Crystal & Symmetry & Case & Theory & Remark & (-2/-3) thermodynamic transition level above the valence band edge [eV] & (-2/-3) thermodynamic transition level below the conduction band edge [eV] \\
\hline
C & Fd-3m & boron-vacancy complex, overall spin moment 1 μB when the defect charge is -2, 0 μB when it is -3 & hybrid DFT (HSE06) & the pair isn't bound at some charges; an unsure charge correction & 5.13 & 0.17 \\